formula; case; functional; remark; result
Ca and Si co-doped wurtzite AlN (16.7% and 16.7% of cation sites, respectively); (0001) film, biaxial strain ε = +3%, one Al₃₂Ca₈Si₈N₄₈ quasirandom cell, no domain walls; DFT-PBEsol; not checked against measurements; "piezoelectric constant e33 1.84 C/m²; piezoelectric constant e31 -0.37 C/m²; piezoelectric constant e15 -0.15 C/m²; piezoelectric constant e31,f of a clamped film -1.17 C/m²"
ZrO₂:La (Pca2₁, 6.25% cation-site substitution, 1.56% of O sites vacant for charge balance); (111)-oriented film, ε = +2% (biaxial), one Zr₃₀La₂O₆₃ special quasirandom structure, monodomain, x1 along the long cell axis, x3 along P referenced to fluorite; r²SCAN+rVV10; not checked against measurements; "piezoelectric constant e33 -1.74 C/m²; piezoelectric constant e31 -2.95 C/m²; piezoelectric constant e32 -2.60 C/m²; piezoelectric constant e15 -0.40 C/m²; piezoelectric constant e24 0.71 C/m²"
Mg and Nb co-doped wurtzite GaN (8.33% and 4.17% of cation sites, respectively); zero pressure, one Ga₄₂Mg₄Nb₂N₄₈ SQS, single-domain state; hybrid DFT (HSE06); not checked against measurements; "piezoelectric constant e33 0.90 C/m²; piezoelectric constant e31 -0.40 C/m²; piezoelectric constant e15 -0.27 C/m²; piezoelectric constant e31,f of a clamped film -0.66 C/m²"
Y-substituted wurtzite Al₀.₈₃Sc₀.₁₇N (8.33% cation-site substitution); zero pressure, one Al₃₆Sc₈Y₄N₄₈ SQS, single-domain state; DFT (r2SCAN); not checked against measurements; "piezoelectric constant e33 2.09 C/m²; piezoelectric constant e31 -0.70 C/m²; piezoelectric constant e15 -0.30 C/m²; piezoelectric constant e31,f of a clamped film -1.73 C/m²"
Hf₀.₅Zr₀.₅O₂:La (Pca2₁, 6.25% cation-site substitution, 1.56% of O sites vacant for charge balance); (001)-oriented film, ε = -1% (biaxial), one Hf₁₅Zr₁₅La₂O₆₃ special quasirandom structure, monodomain, x1 along the long cell axis, x3 along P referenced to fluorite; DFT (LDA); not checked against measurements; "piezoelectric constant e33 -1.45 C/m²; piezoelectric constant e31 -0.87 C/m²; piezoelectric constant e32 -1.60 C/m²; piezoelectric constant e15 -0.08 C/m²; piezoelectric constant e24 0.77 C/m²"
polar orthorhombic (Pca21) ZrO₂ with Ge on 3.12% of the cation sites and Ti on 3.12% of the cation sites; at zero stress, single quasirandom Zr₃₀GeTiO₆₄ supercell without domain walls, tensor axes: 1 long axis, 3 along P (P = 0 in fluorite); r²SCAN+rVV10; not checked against measurements; "piezoelectric constant e33 -2.04 C/m²; piezoelectric constant e31 -2.68 C/m²; piezoelectric constant e32 -2.39 C/m²; piezoelectric constant e15 -0.45 C/m²; piezoelectric constant e24 0.90 C/m²"
HfO₂:Gd (Pca2₁, 6.25% cation-site substitution, 1.56% of O sites vacant for charge balance); (111)-oriented film, ε = -3% (biaxial), one Hf₃₀Gd₂O₆₃ special quasirandom structure, monodomain, x1 along the long cell axis, x3 along P referenced to fluorite; DFT (r2SCAN); not checked against measurements; "piezoelectric constant e33 -1.78 C/m²; piezoelectric constant e31 -1.00 C/m²; piezoelectric constant e32 -1.59 C/m²; piezoelectric constant e15 -0.16 C/m²; piezoelectric constant e24 0.78 C/m²"
Hf-substituted wurtzite Zn₀.₆₇Mg₀.₃₃O (cation-site fraction 4.17%) with compensating cation vacancies (cation-site fraction 4.17%); zero pressure, one Zn₂₈Mg₁₆Hf₂O₄₈ SQS, single-domain state; DFT (r2SCAN); not checked against measurements; "piezoelectric constant e33 1.61 C/m²; piezoelectric constant e31 -0.46 C/m²; piezoelectric constant e15 -0.36 C/m²; piezoelectric constant e31,f of a clamped film -1.68 C/m²"
Pca2_1 Hf₀.₅Zr₀.₅O₂:(Y,Ge) with 12.5% Y and 6.25% Ge on the cation sublattice and 3.12% charge-compensating V_O on the O sublattice; at zero stress, single quasirandom Hf₁₃Zr₁₃Y₄Ge₂O₆₂ supercell without domain walls, tensor axes: 1 long axis, 3 along P (P = 0 in fluorite); DFT (r2SCAN); "not checked against measurements; functionals disagree widely"; piezoelectric constant e33 -1.01 C/m²
wurtzite AlN with Sc on 16.7% of the cation sites; (0001) film at -2% biaxial strain, one quasi-random Al40Sc8N48 cell, single domain; DFT (LDA); not checked against measurements; "piezoelectric constant e33 1.59 C/m²; piezoelectric constant e31 -0.80 C/m²; piezoelectric constant e15 -0.47 C/m²; piezoelectric constant e31,f of a clamped film -1.46 C/m²"
ZrO₂:Ba (Pca2₁, 3.12% cation-site substitution, 1.56% of O sites vacant for charge balance); (001)-oriented film, ε = -1% (biaxial), one Zr₃₁BaO₆₃ special quasirandom structure, monodomain, x1 along the long cell axis, x3 along P referenced to fluorite; r²SCAN+rVV10; not checked against measurements; "piezoelectric constant e33 -1.34 C/m²; piezoelectric constant e31 -1.20 C/m²; piezoelectric constant e32 -2.04 C/m²; piezoelectric constant e15 -0.16 C/m²; piezoelectric constant e24 0.70 C/m²"
Sc-substituted wurtzite AlN (8.33% cation-site substitution); (0001) film, biaxial strain ε = +2%, one Al₄₄Sc₄N₄₈ quasirandom cell, no domain walls; DFT (LDA); not checked against measurements; "piezoelectric constant e33 2.44 C/m²; piezoelectric constant e31 -0.62 C/m²; piezoelectric constant e15 -0.21 C/m²; piezoelectric constant e31,f of a clamped film -1.77 C/m²"
Pca2₁ ZrO₂ with 9.38% Ge on the cation sites; at zero stress, single quasirandom Zr₂₉Ge₃O₆₄ supercell without domain walls, tensor axes: 1 long axis, 3 along P (P = 0 in fluorite); r²SCAN+rVV10; "not checked against measurements; the polar phase is strongly distorted"; "piezoelectric constant e33 -2.27 C/m²; piezoelectric constant e31 -1.95 C/m²; piezoelectric constant e32 -2.46 C/m²; piezoelectric constant e15 -0.43 C/m²; piezoelectric constant e24 1.49 C/m²"
wurtzite Al0.67Sc0.33N with La on 16.7% of the cation sites; (0001) film at 0% biaxial strain, one quasi-random Al24Sc16La8N48 cell, single domain; DFT-PBEsol; not checked against measurements; "piezoelectric constant e33 2.26 C/m²; piezoelectric constant e31 -0.72 C/m²; piezoelectric constant e15 -0.51 C/m²; piezoelectric constant e31,f of a clamped film -2.15 C/m²"
Zn and Hf co-doped wurtzite GaN (16.7% and 16.7% of cation sites, respectively); (0001) film, biaxial strain ε = -2%, one Ga₃₂Zn₈Hf₈N₄₈ quasirandom cell, no domain walls; r²SCAN+rVV10; not checked against measurements; "piezoelectric constant e33 0.97 C/m²; piezoelectric constant e31 -0.64 C/m²; piezoelectric constant e15 -0.40 C/m²; piezoelectric constant e31,f of a clamped film -1.01 C/m²"
B-substituted wurtzite GaN (8.33% cation-site substitution); zero pressure, one Ga₄₄B₄N₄₈ SQS, single-domain state; DFT-PBEsol; not checked against measurements; "piezoelectric constant e33 0.62 C/m²; piezoelectric constant e31 -0.39 C/m²; piezoelectric constant e15 -0.26 C/m²; piezoelectric constant e31,f of a clamped film -0.54 C/m²"